{"compound": "p(2×2)-reconstructed Si(100) slab (initially adsorbate-free, tilted dimers) with HF added at an areal density of 1.7 nm⁻²", "system": "recoil ejection of H from the surface, T = 0 K, cell area A = 1.18 nm², outward recoil ⊥ surface, H bound to 1 surface Si, height −0.07 Å relative to the topmost atom", "method": "r2SCAN meta-GGA", "remark": "this method missed its lab check on differences between elements' cohesive energies", "unrelaxed removal energy of neutral H (all atoms fixed) [eV]": 3.48}